Calculations on a sheet of In4TeSeS2 in Pm (1 layer) with rev-vdW-DF2 (remark: doubtful) yield an electron affinity of 4.51 eV. With PBE, we obtain for the (10-10) δ-Ni2Al3 surface (10.5 Å thick film) a DOS within ~0.2 eV of EF of 0.435 states/eV per atom. With LDA, we obtain for the (11-20) trigonal TiMoC surface in P3m1 (6.0 Å thick film) a work function of 3.77 eV. Calculations on the point defect V_Al^× (site 1 of 4) in trigonal GaAlAs2 in P3m1 (vs. pure elements, 48 atoms/cell) with r2SCAN yield an E_f of 4.34 eV. With r2SCAN, we obtain for the point defect Li_Hg^× in tetragonal Li4Na2HgPb in P4/mmm (vs. pure elements, 32 atoms/cell) an E_f of 1.04 eV. With PBEsol, we obtain for the point defect H_i^× in strontiofluorite (strontium fluoride) (F-rich limit, 24-atom supercell) an E_f of 2.36 eV. Calculations on tetragonal K5Sr2P3 in I4/mmm with PBE yield a conduction-band effective mass of 0.18 m_0. With PBE, we obtain for tetragonal Cd3SSe2 in I-4m2 a ΔHf of -0.64 eV per atom. With PBEsol, we obtain for the point defect P_As^× (site 3 of 5) in monoclinic Ga7PAs5Sb in Cm (vs. pure elements, 42 atoms/cell) an E_f of -0.11 eV. With rVV10, we obtain for the (100) tetragonal TaSiAs surface in P4/nmm (7.0 Å thick film) (remark: doubtful: it includes the strain energy of another functional's geometry) a surface energy γ of 1.99 J m⁻². With PBE, we obtain for the (11-20) rhombohedral Zn2STe surface in R3m (8.1 Å thick film) a valence band maximum below the vacuum level of 5.47 eV. Calculations on the point defect V_Hf^× in orthorhombic HZO in Pban (vs. pure elements, 24 atoms/cell) with MACE-MPA-0+D3(BJ) (machine-learned potential) yield an E_f of 16.56 eV. With PBE, we obtain for orthorhombic Ni2AlAs in Pmn21 a lattice parameter along the a axis of 3.537 Å, a b of 5.360 Å, a c-axis length of 5.719 Å, a theoretical density of 6.719 g/cm3, a mean nearest-neighbour distance of 2.368 Å and a minimum interatomic distance of 2.344 Å. Calculations on the point defect Nb_W (next to 4 Mo and 4 W) in orthorhombic Ta2W3Mo2 in Fmm2 (doped with 16.7% niobium) with PBE yield a DOS within ~0.4 eV of EF of 0.560 states/eV per atom. Calculations on tetragonal Ru2Fe2PdNi3 in P4mm with MACE-MPA-0 (machine-learned potential) yield a C44 of 132.4 GPa and an isotropic Poisson ratio (VRH) of 0.308. With PBEsol, we obtain for rhombohedral PbScAlSnO6 in R3 a conduction-band effective mass of 1.11 m_0. With PBE, we obtain for the point defect B_i^× in hexagonal La5Bi3 in P63/mcm (32 atoms/cell) a DOS within ~0.4 eV of EF of 1.012 states/eV per atom. Calculations on orthorhombic Ba3ZrTiSnO9 in Amm2 with rigid-ion Morse (force field) (remark: doubtful: the cell and its end members may not have kept one structure) yield a Ba3Ti2SnO9–Ba3Zr2SnO9 mixing energy (Cmmm endmembers as reference) of 0.348 meV atom⁻¹. With r2SCAN, we obtain for trigonal In3As2Sb in P3m1 (remark: doubtful: it includes the strain energy of another functional's geometry) a ΔHf of -0.32 eV per atom. Calculations on the point defect Fe_Mo in a sheet of molybdenum(IV) sulfide (substituted fraction x = 1/12) with PBEsol yield a work function of 4.96 eV. Calculations on W2MoS6O3 in Cmmm with PBEsol (remark: doubtful: the cell and its end members may not have kept one structure) yield a W2MoO9–W2MoS9 mixing energy (Cmmm endmembers as reference) of -0.578 meV atom⁻¹. With HSE06@PBE, we obtain for the (010) surface of CdHgZnTe3 in Cm (9.2 Å film) a calculated band gap of 1.78 eV. With PBE, we obtain for C40 HfSn2 a DOS within ~0.2 eV of EF of 0.413 states/eV per atom. Calculations on a sheet of LaYC2I2 in Cm (1 layer) with PBE+D3(BJ) yield a DOS within ~0.2 eV of EF of 0.296 states/eV per atom.